First-principles data

3C-SiC (F-43m) at a substitutional Ge doping level of 4.5×10²⁰/cm³ (0.926% of Si sites), regularly spaced neutral dopants, constrained to the pristine r2SCAN cell, no SO coupling; LAK on r2SCAN geometries (remark: not checked against measurements); shift of the valence band edge on doping (aligned at the host's cores): 0.003 eV; spectral weight kept by the valence band edge: 100 %; share of the valence band edge on Ge: 0.4 %; shift of the conduction band edge on doping (aligned at the host's cores): 0.006 eV; spectral weight kept by the conduction band edge: 100 %; share of the conduction band edge on Ge: 0.7 %
the reaction CH2CH2OH* → CH2CHOH* + H* on Ni(111); rev-vdW-DF2 (remark: this method missed its lab check); activation barrier from the adsorbed reactant: 0.40 eV
an O vacancy in amorphous In-Ga-Zn oxide (In:Ga:Zn = 1:2:1), 171-atom sample no. 8, Fermi level at the conduction band minimum, against ½O2; HSE06 (remark: a learned potential made the glass; not checked against measurements); formation energy at the most stable site (charge 0): 2.51 eV
rupture of the Si–N linkage of Si(OH)3–NH2 (a molecular model of silicon nitride) by H3PO4 and H3O⁺ acting together in water, 3 additional explicit water molecules, 1 M preassociated etchant, associative pathway; r2SCAN-D4/SMD//B3LYP-D4 (remark: this method missed its lab check; ωB97M-V's Si-N barriers are far below those from measured etch rates); Gibbs energy barrier at 25 °C (largest rise from the reactants or any minimum reached first): 23.3 kJ/mol; log10 of the Eyring rate per bond in s⁻¹ (25 °C, 1 mol/L of preassociated etchant): 8.7
amorphous SiO2 film on a β-Ga2O3(-201) substrate, Si atom (bonded to 4 O at 1.61 to 1.64 Å; 5.1 Å into the amorphous SiO2 from the interface) in a stack; r2SCAN ΔSCF on HSE06 geometries (remark: atoms' shifts narrowly missed their lab check; one small model of the interface; the frozen core made Si's shifts 12% too large in test molecules); core-level Si 2p binding-energy shift (relative to the mean line inside the amorphous SiO2): 0.05 eV
gas-phase reaction ReO3Me → ReO2Me + O; a collision-limit estimate on PBE0-D3(BJ) (remark: not checked against measurements; a ground state's spin is unsure); log10 of an upper bound on the high-pressure rate constant in s⁻¹ (200 °C): -51.8; log10 of an upper bound on the high-pressure rate constant in s⁻¹ (300 °C): -39.6; log10 of an upper bound on the high-pressure rate constant in s⁻¹ (400 °C): -31.0
two-atom system of uncharged Cl and Rb in free space, lowest state identified, atoms colliding head-on, vs. initial relative kinetic energy; scalar-relativistic MP2 (remark: not checked against measurements); distance of closest approach (at 1000 eV): 0.534 Å
low-density amorphous InGaZnO4 (5.24 g/cm³), H atom (of a hydroxyl; nearest O at 0.967 and 2.83 Å; its O has Zn at 2.15 Å (which has 5 O), In at 2.21 Å (6 O), In at 2.31 Å (5 O)) at interstitial H (charge -1; as a hydroxyl; nearest metals Zn at 2.6 Å, In at 2.7 Å, In at 2.7 Å, Ga at 3.0 Å and Ga at 3.3 Å); r²SCAN (remark: such values missed their lab check, which had only other elements; a learned potential made the glass; metals trap two of the electrons, and in HSE06 such forms are almost never as stable as charge +1; includes a lasting rearrangement of the glass); quadrupole coupling C_Q of ²H: 0.303 MHz; field-gradient asymmetry η: 0.02